Computed values

formula; case; functional; remark; result
α-quartz SiO2(0001) with 9.7 geminal silanols per nm²; etch step (*O)2Si(OH)2 + H3PO4(g) → (*O)Si(OH)2(OPO(OH)2) + *OH (H3PO4 breaking the Si-O back bond), 1.44 nm² cell; HSE06-D3(BJ)//r2SCAN+rVV10 with a ωB97M-V cluster correction; r2SCAN+rVV10 missed its lab check on barriers; "reaction barrier measured from the adsorbed initial state 1.93 eV; E(TS) − E(separated reactants) 0.93 eV; reverse activation energy 0.82 eV"
fluorinated (111)-oriented bixbyite In2O3 surface with 3.4 × 10¹⁴ bridging F atoms/cm²; etch step HCl(g) → Cl (on 3 In) + H (on 1 O) (HCl splitting its H-Cl bond, starting over In and O), computational cell spanning 1.78 nm² in the surface plane; r2SCAN+rVV10; "not checked against measurements; no saddle was found; the barrier from the intact adsorbed state is unknown"; activation energy barrier with the start of the path taken as zero 0.00 eV
Si(100)-2×1 with both atoms of every dimer capped by a single H; reaction Si-H* + MoOCl4 → Si-MoOCl3* + HCl (ligand exchange on a hydrogen-ended surface), cell cross-section 1.18 nm² parallel to the surface; RPBE//r2SCAN+rVV10; "not checked against measurements; a higher saddle may lie on the way; a more strongly bound state lies off this path; the path was followed in a higher electronic state"; "activation energy with respect to the adsorbed reactant 1.40 eV; effective energy barrier including the desorption step (largest climb from any state to any later state) 1.69 eV"
bare Mo(110); "reaction Mo(PhEt)2 → C16H19Mo* + H* (by C-H scission; Mo(PhEt)2 = bis(ethylbenzene)molybdenum) at a full inhibitor layer of (dimethylamino)trimethylsilane (bound by SiMe3(NMe2) → SiC5H14N* + ½ H2; 2.0 per nm²), less one molecule per cell,, 1.54 nm² cell"; r2SCAN+rVV10; not checked against measurements; energy barrier with respect to the adsorbed state 0.13 eV
AlN(0001), with NH2 on three in four of the top Al atoms and NH3 on the rest, carrying the product of Ru(tmm)(CO)3 → Ru(tmm)(CO)2* + CO; reaction Ru(tmm)(CO)2* + H2 → RuH(CO)2(tmm·H)* (and then RuC6H8O2 leaves to the gas), 1.00 nm² cell; optB88-vdW//r2SCAN+rVV10; "not checked against measurements; the polar slab has an unscreened field; the precursor's own reaction is doubtful; the saddle may be that of another motion"; "energy barrier with respect to the adsorbed state 0.80 eV; apparent barrier (transition state vs. separated reactants) 0.68 eV"
non-crystalline Si3N4 with 4.3 surface NH2 and 4.3 surface NH per square nanometer; reaction HCOOH → O2CH* + H* (by O-H scission, opening one of the surface's Si-N bonds), cell footprint 1.16 nm²; ωB97M-V//r2SCAN+rVV10; "r2SCAN+rVV10 missed its lab check on barriers; its edge-sharing tetrahedra may be unusually reactive; one patch of a glass that a learned potential made; the saddle may be that of another motion; the slab has a lower form"; "energy barrier with respect to the adsorbed state 0.37 eV; apparent barrier (transition state vs. separated reactants) -0.54 eV; largest Ea from a path minimum 0.50 eV"
Si0.5Ge0.5(100), with OH on each dimer's Si and H on its Ge, on alternate sides of the row; etch step (*Ge)(*GeH)(*Si)Si(OH) + HF(g) → (*Ge)(*GeH)(*Si)SiF + H2O(g) (HF replacing OH), at the Si that starts bonded to O at 1.66, Si at 2.36, Ge at 2.40 and Ge at 2.47 Å, whose 1.66 Å bond breaks, 1.22 nm² cell; RPBE//r2SCAN+rVV10; "r2SCAN+rVV10 missed its lab check on barriers; one random arrangement of the alloy"; "reaction barrier measured from the adsorbed initial state 1.18 eV; E(TS) − E(separated reactants) 0.83 eV; reverse activation barrier with respect to the adsorbed final state 1.23 eV"
bare C54-TiSi2(001); "reaction C4H10O3P* → C4H9* + HO3P* at a full inhibitor layer of butylphosphonic acid (bound by BuPO3H2 → PC4H10O3* + H*; 3.8 per nm²), 1.57 nm² cell"; r2SCAN+rVV10; "this method missed its lab check on layers' densities and losses; the slab has a lower form"; reaction barrier 3.03 eV